We ran DFT (r2SCAN) on Nb5Mo5Si6 in Cm and found that its volume is 15.1 Å³ per atom.